Simulation summary

We ran r²SCAN on the (11-20) B2PSb surface (space group R3m) (film thickness 8.6 Å) and found that its ionization potential is 5.02 eV.

We ran r²SCAN on the (0001) AsSe3Ti3 surface (space group P6_3/m) (film thickness 7.0 Å) and found that its ionization potential is 4.59 eV.

When the (100) CdMgSSe surface (space group Pmn2_1) (film thickness 6.2 Å) is calculated with GGA-PBEsol, the ionization potential is 5.99 eV.

When the (100) facet of YNiF5 (yttrium nickel fluoride) (space group C2/c) (film thickness 8.1 Å) is calculated with GGA-PBEsol (remark: not the ground state), the ionization potential is 6.75 eV.

We ran GGA-PBEsol on a (100) slab of Rb2NiH4 (rubidium nickel hydride) (film thickness ~9 Å, plane indexed on the ordered lattice) and found that its ionization potential is 3.32 eV.

When the (010) Bi2IInS4 surface (space group C2/m) (film thickness 7.9 Å) is calculated with LDA, the ionization potential is 6.10 eV.

We ran r²SCAN on the (100) ordered MgS0.5Se0.5 surface (space group Pmmn) (film thickness 7.5 Å) and found that its ionization potential is 5.41 eV.

When Y substituting for In in a sheet of InCl3 (1 in 8) is calculated with GGA-PBEsol, the ionization potential is 8.17 eV.

We ran GGA-PBEsol on a sheet of PtPd2Te3Se3 (remark: doubtful) and found that its ionization potential is 4.73 eV.

We ran r2SCAN-L on the (100) facet of Pb4CdTe5 (lead cadmium telluride) (space group C2/m) (film thickness 11.6 Å) and found that its ionization potential is 4.50 eV.

We ran HLE17 on a 2D slab of HfZr2S6 (hafnium zirconium sulfide) (space group P-31m) (2 layers thick) and found that its ionization potential is 8.11 eV.

When the (100) surface of CdHg2STe2 (space group Cmc21) (13.3 Å film) is calculated with TASK, the ionization potential is 5.54 eV.

When a 2D slab of Mo2S2SeTe (space group C2/m) (1L nanosheet) is calculated with TASK (remark: doubtful), the ionization potential is 5.03 eV.

When the (010) surface of Cd3HgSe4 (space group Pmc21) (14.9 Å film) is calculated with HSE06, the ionization potential is 6.15 eV.

When the (010) Br2ClRb surface (space group Cm) (film thickness 12.8 Å) is calculated with GGA-PBEsol, the ionization potential is 6.38 eV.

When a 2D slab of BiSb3Se4Te2 (space group Cm) (1L nanosheet) is calculated with LDA, the ionization potential is 5.74 eV.